Simulation summary

Calculations on Sc diffusing by the vacancy mechanism in niobium carbide (space group Fm-3m, no. 225) (substituting for Nb, as a complex with a vacant Nb site) with optB86b-vdW on r2SCAN geometries (remark: not checked against measurements) yield a solute–vacancy binding enthalpy at 0 K (positive when the pair is bound) of -0.07 eV.